the gas-phase reaction RuO4 + Si(OSiH3)3 → RuO3 + Si(O)(OSiH3)3, second reactant: a molecular model of an E′ centre, which is a threefold Si with an unpaired electron; surface modeled: silica by ωB97X-D3(BJ) => Hirshfeld charge on the Ru in the first product 0.79 e, Si-O distance (new bond in the second product) 1.67 Å, Si-O Mayer bond order (new bond in the second product) 1.19, Hirshfeld charge on the Si at the reaction site in the second product 0.61 e
gas-phase abstraction Ru(C2H5)Cp(CO)2 + H → Ru(CH3CH)Cp(CO)2 + H2 by ωB97X-D3(BJ) => Hirshfeld charge on the Ru in the first product 0.33 e, H-H distance (new bond in the second product) 0.76 Å, H-H Mayer bond order (new bond in the second product) 1.00
gas-phase abstraction Ru(EtCp)(dmpd) + OH → Ru(cyclo[C(CH2CH2)CHCHCHCH])(dmpd) + H2O, dmpd: 2,4-dimethylpentadienyl by ωB97X-D3(BJ) => Hirshfeld charge on the Ru in the first product 0.38 e, O-H distance (new bond in the second product) 0.96 Å, O-H Mayer bond order (new bond in the second product) 1.00, Hirshfeld charge on the O in the second product -0.33 e
gas-phase abstraction Ru(cymene)(tmm) + OH → Ru(cyclo[C(CH(CH2)(CH3))CHCHC(CH3)CHCH])(tmm) + H2O, cymene: p-cymene, tmm: trimethylenemethane by ωB97X-D3(BJ) => Hirshfeld charge on the Ru in the first product 0.34 e, O-H distance (new bond in the second product) 0.96 Å, O-H Mayer bond order (new bond in the second product) 1.00, Hirshfeld charge on the O in the second product -0.33 e
the gas-phase abstraction Ru(chd)(CO)3 + CH3 → Ru(cyclo[CH2CHCHCHCHCH])(CO)3 + CH4, chd: 1,3-cyclohexadiene by ωB97X-D3(BJ) => Hirshfeld charge on the Ru in the first product 0.27 e, C-H distance (new bond in the second product) 1.10 Å, C-H Mayer bond order (new bond in the second product) 1.00, Hirshfeld charge on the C in the second product -0.17 e
gas-phase abstraction Ru(dmpd)2 + CH3 → Ru(CH3C(CH2)CHC(CH2)CH2)(dmpd) + CH4, dmpd: 2,4-dimethylpentadienyl by ωB97X-D3(BJ) => Hirshfeld charge on the Ru in the first product 0.44 e, C-H distance (new bond in the second product) 1.10 Å, C-H Mayer bond order (new bond in the second product) 1.00, Hirshfeld charge on the C in the second product -0.17 e
gas-phase reaction RuO4 + Si(NH2)3 → RuO3 + Si(O)(NH2)3, second reactant: a molecular model of a K centre, which is a threefold Si with an unpaired electron; surface modeled: silicon nitride by ωB97X-D3(BJ) => Hirshfeld charge on the Ru in the first product 0.79 e, Si-O distance (new bond in the second product) 1.67 Å, Si-O Mayer bond order (new bond in the second product) 1.16, Hirshfeld charge on the Si in the second product 0.47 e
gas-phase oxygen atom transfer (OAT) reaction of RuO4 with CO forming RuO3 and CO2 by ωB97X-D3(BJ) => Hirshfeld charge on the Ru in the first product 0.79 e, C-O distance (new bond in the second product) 1.16 Å, C-O Mayer bond order (new bond in the second product) 2.11, Hirshfeld charge on the C in the second product 0.35 e